First-principles data

When an antimony dopant on a tin site (Sb_Sn) (next to 6 Te) in SnZrS2Te2 (P3m1, trigonal) (1-in-8 replacement) is calculated with DFT (LDA) (remark: doubtful: it includes the strain energy of another functional's geometry), the substitution energy is 0.3 eV. We ran MACE-MPA-0 (machine-learned potential) on AuTa (P4/mmm, tetragonal) and found that its energy of formation is 0.0 eV per atom. We ran mTASK on Ag2LaLiP2 (P-3m1, trigonal) and found that its calculated band gap is 0.6 eV. We ran BEEF-vdW on the Ga3Ti2 (110) surface (P4/m, tetragonal) (17.6-Å-thick slab) and found that its work function is 3.9 eV. We ran DFT-PBEsol on neutral antisite mercury on the cadmium sublattice (Hg_Cd) (site 3 of 5) in ordered Cd0.625Hg0.25Zn0.125S (P1, triclinic) (32-atom supercell) and found that its calculated widest gap near the Fermi level is 0.601 eV and its calculated gap between filled and empty levels is 0.601 eV. We ran DFT-r2SCAN on Pd substituting for Ge in alpha-cristobalite GeO2 (P41212) (1 in 8) and found that its net spin moment of the cell is 2 μB and its largest spin moment on one atom is 0.740 μB. We ran DFT-PBEsol on the neutral zinc vacancy (V_Zn) in SnZnSc (Pnma, orthorhombic) (24-atom supercell) and found that its density of states within about 0.4 eV of the Fermi level is 0.533 states/eV per atom. When the neutral tellurium vacancy (V_Te) (site 2 of 8) in Mo2TiWTe8 (P1, triclinic) (24-atom supercell) is calculated with DFT-r2SCAN, the density of states within about 0.4 eV of the Fermi level is 0.204 states/eV per atom. When a 2D form of CuP2BiSe6 (R-3, rhombohedral) (1L) is calculated with vdW-DF3-opt2 (remark: doubtful), the electron affinity is 4.5 eV. We ran DFT-HSE06 on the HgCu2GeS2Te2 (110) surface (Fmm2, orthorhombic) (5.8-Å-thick slab) and found that its calculated smallest direct gap is 1.312 eV. When the (010) surface of ZrTi3Nb3 (P21/m) (11.8 Å film) is calculated with DFT-PBEsol, the surface energy is 2.0 J/m². We ran DFT-HSE06 on the (10-10) surface of Ti2Ge (P63/mmc) (11.6 Å film) (remark: doubtful: it includes the strain energy of another functional's geometry) and found that its surface energy is 2.3 J/m². We ran DFT-r2SCAN on Ni3CoZr4 (Pmm2, orthorhombic) and found that its lattice constant a is 3.248 Å, its lattice constant b is 4.052 Å and its lattice constant c is 9.958 Å. We ran HISS on neutral antisite platinum on the copper sublattice (Pt_Cu) (next to 3 Al, 6 Cu and 3 Pt) in AlCu3Pt (R3m, rhombohedral) (35-atom supercell) and found that its density of states within about 0.4 eV of the Fermi level is 0.296 states/eV per atom. When GaNi2Sc4Ge4 (C2/m, monoclinic) is calculated with HSE12s, the calculated band gap is 0.0 eV. We ran HISS on the Cs2PoAt6 (111) surface (Fm-3m, cubic) (20.7-Å-thick slab) and found that its ionization potential is 6.2 eV.